Formula  Symmetry  Theory  Polycrystalline shear modulus in the Voigt-Reuss-Hill approximation [GPa]  Young's modulus (Voigt–Reuss–Hill average) [GPa]  C11 [GPa]  C12 [GPa]  C44 [GPa]
rock-salt BaS  Fm-3m  LDA  27.57  70.09  116.8  18.16  18.29